Within r2SCAN, NbV8W3 (space group P3m1) is found to have an imaginary dielectric function ε2 (interband only) at 3 eV of 21 and an imaginary dielectric function ε2 (interband only) at 5 eV of 18.